Simulation summary

Calculations on YLuCl6 [R-3] with r2SCAN+rVV10 yield a volumetric mass density of 3.71 g/cc and an energy of cohesion of 4.74 eV/atom.
Calculations on Pb3Tl4Pd [I4/m] with r²SCAN yield a volumetric mass density of 11.17 g/cc, an energy of cohesion of 2.66 eV/atom and an electronic density of states at the Fermi level N(E_F) of 0.584 per eV per atom.
Calculations on O3-type CrKO2 with r2SCAN+U+rVV10 yield a volumetric mass density of 4.31 g/cc and an E_compound − E_competing phases of -84 meV atom⁻¹.
Calculations on TiLa3Sb5 [P63/mcm] with GGA-PBE yield a volumetric mass density of 7.07 g/cc, an E_compound − E_competing phases of -28 meV atom⁻¹, an energy of cohesion of 4.50 eV/atom and an electronic density of states at the Fermi level N(E_F) of 0.31 per eV per atom.
With r²SCAN, we obtain for IrReHf2 [Fm-3m] a volumetric mass density of 17.67 g/cc, an E_compound − E_competing phases of -73 meV atom⁻¹, an energy of cohesion of 7.65 eV/atom and an electronic density of states at the Fermi level N(E_F) of 0.14 per eV per atom.
Calculations on FeVO4·H2O [P-1] with GGA-PBE yield a volumetric mass density of 3.16 g/cc, an E_compound − E_competing phases of 11 meV atom⁻¹ and an energy of cohesion of 4.97 eV/atom. In experiments on it, the density is 3.28 g/cm³ (schubnelite).
With GGA-PBEsol, we obtain for Cs3OCl [I4/mcm] a volumetric mass density of 4.32 g/cc.
Calculations on LiYBi2 [P4/nmm] with r²SCAN yield a volumetric mass density of 8.08 g/cc, an E_compound − E_competing phases of 49 meV atom⁻¹, an energy of cohesion of 3.30 eV/atom and an electronic density of states at the Fermi level N(E_F) of 0.31 per eV per atom.
With r²SCAN, we obtain for Li2S [Pnma] a volumetric mass density of 1.77 g/cc, an E_compound − E_competing phases of 60 meV atom⁻¹ and an energy of cohesion of 3.49 eV/atom. When Li2S (Fm-3m) is measured, the cohesive energy is 3.59 eV per atom (heats of formation). When Li2S (fluorite, Fm-3m) is measured, the density is 1.63 g/cm³ (X-ray).
With r2SCAN+rVV10, we obtain for TlLiPo [R-3m] a volumetric mass density of 7.25 g/cc, an E_compound − E_competing phases of 52 meV atom⁻¹ and an energy of cohesion of 2.70 eV/atom.
With r²SCAN, we obtain for KCN [C2/m] a volumetric mass density of 1.87 g/cc and an energy of cohesion of 4.77 eV/atom. Measurements on KCN (Fm-3m) find a density of 1520 kg/m³ (289 K).
With r²SCAN, we obtain for MnCa4Te5 [R-3m] a volumetric mass density of 4.58 g/cc, an E_compound − E_competing phases of 37 meV atom⁻¹ and an energy of cohesion of 3.91 eV/atom.